Simulation summary

AuCaH3 in R3m, No. 160
functional: HSE12s
mean electron mass: 0.34 m_e

CsCuNa2O2 in I4/mmm, No. 139
functional: r2SCAN
mean electron mass: 0.55 m_e

F6Ge2Ni in P-3, No. 147
functional: HSE06
mean electron mass: 1.97 m_e

CaINSr in P-3m1, No. 164
functional: TM
mean electron mass: 0.71 m_e